First-principles data

a-In–Ga–Zn–O with cation ratio In:Ga:Zn = 10:1:1, In atom (bonded to 6 O; 3.42 Å from the defect) at an O vacancy holding two H (charge 0; as two H on metals; the missing O was bonded to 4 In; nearest metals In at 2.1 Å, In at 2.2 Å, In at 2.3 Å, In at 2.3 Å and In at 3.4 Å) | HSE06 on r2SCAN geometries (remark: such values missed their lab check, which had only other elements; a learned potential made the glass) | ¹¹⁵In C_Q: 129 MHz
hydroxylated (101) face of α-cristobalite (SiO2) bearing 4.9 Q³ silanols per nm², etch step (*O)3Si(NH2) + HF(g) + H2O(g) → (*O)3SiF + H2O(g) + NH3(g) (HF replacing NH2, with H2O as the proton's relay), simulation box with 1.63 nm² in-plane area | HSE06-D3(BJ)//r2SCAN+rVV10 with a CCSD(T) cluster correction (remark: not checked against measurements) | E_coads (both molecules before reaction, negative when bound): -1.18 eV | E_rxn (non-interacting products minus non-interacting reactants): -0.61 eV | final-state energy relative to the separated reactants (products still adsorbed): -1.78 eV | E(both gaseous products desorbed) − E(both adsorbed): 1.17 eV
rutile TiO2 codoped with 1 Al_Ti and 1 F_O per 8 f.u., most stable candidate in the search, (101) layer of P1 symmetry locked in plane to the MoO2 lattice | DFT (PBEsol) (remark: not checked against measurements; for one orientation of the dopants) | minimum Γ-point optical phonon wavenumber (24-atom cell, without LO/TO splitting): 56 1/cm | ω_max(Γ) (optical modes, 24-atom cell, no LO-TO splitting): 783 1/cm
monoclinic ZrO2 (space group P21/c), Mg on Zr's site, charge -2, no free-carrier scattering, 1e20 defects/cm³ | r2SCAN + T-matrix and Boltzmann transport (remark: this method missed its lab check on dopants that give free carriers; the defect's scattering is probably a little low; the host's anharmonic force constants fit less well than usual) | mean phonon-defect scattering rate at 1.5 THz (force-constant perturbation only): 5.0 ns⁻¹ | mean phonon-defect scattering rate at 2 THz (force-constant perturbation only): 25 ns⁻¹ | mean phonon-defect scattering rate at 3 THz (force-constant perturbation only): 110 ns⁻¹ | mean phonon-defect scattering rate at 4 THz (force-constant perturbation only): 110 ns⁻¹ | mean phonon-defect scattering rate at 6 THz (force-constant perturbation only): 100 ns⁻¹ | mean phonon-defect scattering rate at 8 THz (force-constant perturbation only): 120 ns⁻¹